First-principles data

NbW2S3Te3 in Cm, substitutional As impurity at the S site (As_S) (site 2 of 3), 1/9 substitution by r²SCAN+rVV10 => substitutional energy 1.80 eV
indium gallium zinc oxide (InGaZnO4) in R3m, substitutional Br impurity at the O site (Br_O) (next to 3 Ga), 1/28 substitution by BLYP => theoretical largest energy gap near the Fermi level 1.238 eV, theoretical E_LUMO − E_HOMO 0.000 eV [experimental value: undoped InGaZnO4 (phase not stated): band gap 3.4 eV]